According to r2SCAN+U, Sr2NiO3Cl (space group P4/nmm) has a compression modulus of 65 GPa. At the r²SCAN level, AlGaAu$_{2}$La (space group I$\bar{4}$m2) shows an elastic modulus c$_{11}$ of 154 GPa, an elastic modulus c$_{12}$ of 61.4 GPa, an elastic modulus c$_{13}$ of 89.7 GPa, an elastic modulus c$_{33}$ of 122 GPa, an elastic modulus c$_{44}$ of 46.0 GPa and an elastic modulus c$_{66}$ of 21.7 GPa. According to r²SCAN, TcInBa$_{2}$O$_{6}$ (space group Fm$\bar{3}$m) has a saturation magnetization of 0.17 T and a Fermi-level spin polarization of 100 %. At the r²SCAN level, Ga$_{5}$Ag$_{3}$La$_{2}$ (space group Ibam) shows an electronic density of states at the Fermi level N(E$_{F}$) of 0.43 per eV per atom. According to r2SCAN+rVV10, PdPS$_{4}$ (space group P$\bar{1}$) has a ΔH$_{f}$ of -0.20 eV per atom. At the r²SCAN level, Zn$_{8}$Au (space group I4/mmm) shows a volume of 14.5 Å³ per atom. At the r2SCAN+rVV10 level, AuSn3Te4 (space group R3m) shows a Re ε$_{r}$ at 633 nm wavelength of 12 and an ε$_{2}$ at 633 nm of 39. According to r2SCAN+rVV10 shifted to the HSE06 gap, Sr$_{5}$SiSb$_{2}$ (space group Pnma) has a long-wavelength refractive index of 3.20, an ε$_{∞}$ of 10.2, a RI at 589 nm of 3.90, an optical anisotropy Δn in the long-wavelength limit of 0.141, a 589 nm birefringence of 0.503 and a direct absorption onset at α = 1 μm⁻¹ of 1.12 eV. According to r²SCAN, La$_{2}$CaO$_{4}$ (space group Pnma) has a mean Bader atomic volume of calcium of 12.9 Å^3, a mean Bader atomic volume of lanthanum of 18.5 Å^3 and a mean Bader atomic volume of oxygen of 15.3 Å^3. At the r²SCAN level, Zn$_{8}$Ag$_{3}$Ca$_{3}$ (space group Immm) shows an orbital-resolved DOS at E$_{F}$ for Ca 3d (eV⁻¹ per Ca atom) of 0.57, an orbital-resolved DOS at E$_{F}$ for Ag 4d (eV⁻¹ per Ag atom) of 0.034 and an orbital-resolved DOS at E$_{F}$ for Zn 3d (eV⁻¹ per Zn atom) of 0.006. At the r2SCAN+rVV10 level, TiFe$_{2}$Te$_{3}$ (space group P2$_{1}$/m) shows a Fe 3d orbital occupancy per atom of 6.7, a normalized first moment of the occupied Fe 3d projected density of states about E$_{F}$ of -2.94 eV, a Ti 3d orbital occupancy per atom of 2.9, a normalized first moment of the occupied Ti 3d projected density of states about E$_{F}$ of -1.98 eV, a Te 5s orbital occupancy per atom of 1.8 and a normalized first moment of the occupied Te 5s projected density of states about E$_{F}$ of -11.65 eV. At the r2SCAN+rVV10 level, C20H19F (space group P-1) shows an energy separation ΔE to the next valence band of 0.02 eV. At the r²SCAN level, VNbTa$_{14}$ (space group Cmmm) shows a volume of 17.8 Å³ per atom. According to r²SCAN, CuInHfSe3 (space group Cmcm) has a Pugh ratio (K/G) of 1.76, a compressional wave velocity of 3.14 km s⁻¹, a sound velocity v$_{T}$ (shear mode) of 1.79 km s⁻¹, a mean sound speed of 1.98 km s⁻¹, a Debye temperature (Θ$_{D}$) of 207 K and an amorphous limit of the lattice thermal conductivity of 0.46 W m⁻¹ K⁻¹. According to r2SCAN+U, NiWO4 (space group C2/m) has a magnetic moment of 0.33 μB per atom. At the r²SCAN level, K2CdPdF6 (space group Fm-3m) shows a first-neighbor distance r(Pd–F) of 2.15 angstrom, a first-neighbor distance r(Cd–F) of 2.19 angstrom and a first-neighbor distance r(K–F) of 3.07 angstrom.